First-principles data

According to r2SCAN+U+rVV10, Tl2NiFeCl6 (P4/mmm) has a net magnetic moment μ of 0.00 μ_B/atom. At the r2SCAN meta-GGA level, URuGa (P-62m) shows a net magnetic moment μ of 0.68 μ_B/atom. According to r2SCAN meta-GGA, K6PBr3 (R-3) has a net magnetic moment μ of 0.00 μ_B/atom. At the r2SCAN meta-GGA level, Na5Te3 (I4/m, no. 87) shows a net magnetic moment μ of 0.00 μ_B/atom. According to r2SCAN+U+rVV10, Al(OH)3 (R3c) has a net magnetic moment μ of 0.00 μ_B/atom. According to r2SCAN+U, Cs3K2Ni3F11 (P4mm, no. 99) has a net magnetic moment μ of 0.00 μ_B/atom. At the r2SCAN+U level, BaCo3O4 (Pmm2, no. 25) shows a net magnetic moment μ of 0.00 μ_B/atom. According to DFT (PBE), AgBi2S3Cl (P21/m, no. 11) has a net magnetic moment μ of 0.00 μ_B/atom. At the r2SCAN meta-GGA level, La5NiPb3 (P63/mcm, no. 193) shows a net magnetic moment μ of 0.08 μ_B/atom. At the DFT-LDA level, Th4Pa3Ru3 (P63mc) shows a net magnetic moment μ of 0.00 μ_B/atom. At the r2SCAN meta-GGA level, Eu(N3)F (P4/nmm, no. 129) (remark: the magnetic order is undecided) shows a net magnetic moment μ of 1.40 μ_B/atom. At the DFT (PBE) level, vanadium(III) oxide bromide (VOBr) (Pmmn, no. 59) shows a net magnetic moment μ of 0.67 μ_B/atom.